Simulation summary

r2SCAN+rVV10 run on ScTe (Fm-3m) finished: ΔEf = -1.3 eV/atom